First-principles data

compound	case	method	remark	elastic constant C44 [GPa]	elastic constant C55 [GPa]	elastic constant C66 [GPa]
polar orthorhombic (Pca21) ZrO2 with Ba on 3.12% of the cation sites and compensating vacancies on 1.56% of the O sites	(001) film at +1% biaxial strain, one quasi-random Zr31BaO63 cell, single domain, axis 1 the long one and 3 along the polarization as counted from fluorite	PBEsol	not checked against measurements	77	70	98
ZrO2:La (Pca2₁, 12.5% cation-site substitution, 3.12% of O sites vacant for charge balance)	Zr28La4O62 SQS (one configuration), (001) film, in-plane strain 0% biaxial, single domain, long axis labelled 1, polarization axis labelled 3 with its sense taken from the fluorite parent	r²SCAN+rVV10	not checked against measurements; the polar phase is strongly distorted	67	59	77
Hf0.5Zr0.5O2:Fe (Pca2₁, 6.25% cation-site substitution, 1.56% of O sites vacant for charge balance)	fully relaxed, one Hf15Zr15Fe2O63 special quasirandom structure (SQS), single-domain, x_1 along the long axis and x_3 along P, with P referenced to fluorite	PBEsol	not checked against measurements	74	71	110
substoichiometric polar Pca2_1 ZrO2 with uncompensated oxygen vacancies occupying 3.12% of the O sublattice	at zero stress, Zr32O62 supercell without domain walls, tensor axes: 1 long axis, 3 along P (P = 0 in fluorite)	PBEsol	not checked against measurements	81	86	121